At the DFT (r2SCAN) level, a neutral C monovacancy (site 3 of 3) in Zr₂CN (space group P3m1, trigonal) (36-atom simulation cell) shows a mean outward shift of the defect site's first shell of neighbours of 0.105 Å and a largest shift of a host atom of 0.114 Å. At the rVV10 level, WMo3S3Te5 (space group Pm) shows an energy of formation of -0.4 eV/atom. At the r2SCAN+rVV10 level, neutral antisite S on the Pt sublattice (site 1 of 5) in Pt₅S₅Se₄Te (space group P3m1, trigonal) (45-atom simulation cell) shows a density of states within about 0.4 eV of the Fermi level of 0.220 states/eV per atom. According to HISS, tin ditelluride (space group P3̄m1, trigonal) has a density of states within about 0.2 eV of the Fermi level of 0.433 states/eV per atom and a mean Fermi velocity of 9.729 10⁵ m/s. According to HSE12s, ordered Mg₀.₂Cd₀.₈Se (space group Cm, monoclinic) has a calculated band gap of 1.9 eV. At the DFT (LDA) level, HfZrSn₆S₁₆ (space group Cm, monoclinic) (remark: doubtful: it includes the strain energy of another functional's geometry) shows an energy of formation of -0.9 eV/atom. At the r2SCAN+SOC level, a neutral interstitial H atom in Ta₅Ru₆Cu (space group Immm, orthorhombic) (24-atom supercell, referenced to the pure elements) (remark: doubtful: it includes the strain energy of another functional's geometry) shows a defect formation energy of 0.6 eV. At the MVS level, NbRuCu₄ (space group F4̄3m, cubic) shows a density of states within about 0.4 eV of the Fermi level of 0.575 states/eV per atom. At the DFT (LDA) level, a substitutional Al impurity at the Zn site in ordered Mg₀.₅Zn₀.₅Sc (space group P4mm, tetragonal) (sublattice concentration 1/8) shows a density of states within about 0.4 eV of the Fermi level of 0.976 states/eV per atom. At the DFT (r2SCAN) level, a (010) slab of ordered Sc₀.₂In₀.₈N (space group Cm, monoclinic) (3.5-Å-thick slab) shows an electron affinity of 3.5 eV. At the HISS level, MoCoGe₄ (space group Pmc2₁, orthorhombic) shows a density of states within about 0.4 eV of the Fermi level of 0.245 states/eV per atom. At the DFT (r2SCAN) level, a neutral Au monovacancy in La₂PtAuZn₄ (space group Amm2, orthorhombic) (32-atom simulation cell) shows a mean outward shift of the defect site's first shell of neighbours of -0.053 Å and a largest shift of a host atom of 0.256 Å. According to SCAN+rVV10, a (001) thin film of RbTiSe₂ (approximately 8 Å thick, indexed in the ordered unit cell, with Te on the outermost Se sites) has an electron affinity of 4.3 eV. According to hybrid DFT (HSE06), a (110) thin film of TaPt (t_film ≈ 9 Å, surface ∥ parent {11-22}_hex, Cu replacing the outermost Pt) has a calculated band gap of 0.0 eV. At the r2SCAN+SOC level, a neutral Pd monovacancy (site 1 of 5) in PtPd₁₂Bi₃ (space group P4/mmm, tetragonal) (32-atom simulation cell) shows a density of states within about 0.4 eV of the Fermi level of 0.703 states/eV per atom. According to PBEsol+SOC, GdMn2Si2 (space group I4/mmm) has a density of states within about 0.2 eV of the Fermi level of 0.544 states/eV per atom, a largest spin moment on one atom of 6.724 μB and a largest orbital moment on one atom, in size of 0.028 μB. At the hybrid DFT (HSE06) level, Hf₂Co₂Zn (space group Immm, orthorhombic) (remark: doubtful: it includes the strain energy of another functional's geometry) shows an energy of formation of -0.1 eV/atom. At the SOGGA level, HfZr₂TiN₄ (space group C2/m, monoclinic) shows a calculated band gap of 0.0 eV. At the GFN1-xTB (tight binding) level, 2H-tungsten(IV) selenide (remark: doubtful) shows a mean electron mass of 0.71 m_e. According to hybrid DFT (HSE06), the (100) surface of Ir3Rh (space group I4/mmm) (3.8 Å film) has a density of states within about 0.2 eV of the Fermi level of 1.257 states/eV per atom. At the PET-OMat-S (machine-learned potential) level, YRh2GaSi (space group P4/nmm) shows an elastic constant C44 of 43.80 GPa, a Poisson's ratio (Hill average) of 0.373, a longitudinal speed of sound in a polycrystal of 5.025 km/s, a transverse speed of sound in a polycrystal of 2.260 km/s and an elastic Debye temperature of 293.7 K. According to DFT (LDA), SnMoTe₄ (space group P6̄m2, hexagonal) (remark: doubtful) has a density of states within about 0.4 eV of the Fermi level of 0.399 states/eV per atom. At the hybrid DFT (HSE06) level, a (010) slab of CdSnAsSb (space group Cc, monoclinic) (13.4-Å-thick slab) shows an electron affinity of 4.1 eV. According to optPBE-vdW, a (100) slab of ordered HgSe₀.₆Te₀.₄ (space group Imm2, orthorhombic) (8.9-Å-thick slab) (remark: doubtful: it includes the strain energy of another functional's geometry) has a surface energy of 0.2 J/m2. At the DFT (r2SCAN) level, a (100) slab of YSc₂N₃ (space group Cmcm, orthorhombic) (17.1-Å-thick slab) shows an ionization energy of 3.5 eV. At the DFT (r2SCAN) level, a substitutional Te impurity at the Lu site in M'-type lutetium orthotantalate (sublattice concentration 1/4) shows a net spin moment of the cell of 1 μB and a largest spin moment on one atom of 0.384 μB. According to DFT (r2SCAN), a substitutional P impurity at the N site (next to 1 Ti and 5 Zr) in ordered Zr₀.₇₅Ti₀.₂₅N (space group P1̄, triclinic) (sublattice concentration 1/16) has a density of states within about 0.4 eV of the Fermi level of 0.383 states/eV per atom. According to hybrid DFT (HSE06), TiVS₄ (space group I4₁md, tetragonal) has a density of states within about 0.4 eV of the Fermi level of 0.433 states/eV per atom. At the DFT (r2SCAN) level, AuAg12Sn6 (space group R-3) shows a density of states within about 0.4 eV of the Fermi level of 0.293 states/eV per atom. At the PET-OMat-S (machine-learned potential) level, a (001) slab of LaCoGe₂ (space group Cmcm, orthorhombic) (6.3-Å-thick slab) shows a surface energy of 1.1 J/m2. According to DFT (PBEsol), Cd substituting for W (6-fold site) in W5Si3 (space group C2/c) (1 in 20) has a density of states within about 0.4 eV of the Fermi level of 0.569 states/eV per atom. According to DFT (r2SCAN), a (001) thin film of Pt₂NiCu₃ (approximately 11 Å thick, indexed in the ordered unit cell, with Co on the outermost Cu sites) has a largest spin moment on one atom of 2.236 μB.